adsorbed silver cluster of 4 atoms on single-layer MoSe<sub>2</sub>, most stable of the structures adsorbed flat; r2SCAN+rVV10; shortest intracluster Ag–Ag distance: 2.63 Å; minimum distance to surface Se atoms: 2.70 Å; Bader net charge on the supported cluster (positive = electron-deficient): 0.28 e; Hirshfeld net spin population N↑ − N↓ of the cluster: 0.0 Bohr magnetons; metal–support adhesion energy of the whole cluster, with the free cluster held in its adsorbed shape (positive if bound): 1.64 eV